First-principles data

CTi [Fm-3m], Cl_i center, another low-energy configuration, substitutional Cl on the C sublattice with the ejected C left off-lattice, Cl with 6 Ti and 5 C neighbors and 0.05 Å from the closest C site of the perfect crystal by r²SCAN+rVV10 on rescaled r²SCAN geometries (remark: not checked against measurements; the lowest interstitial has a host atom off its site, which may take a high barrier to reach) => relative energy (above r2SCAN's most stable site, which has Cl next to 6 Ti and 4 C, host C displaced off the lattice sites; without zero-point energy) 0.04 eV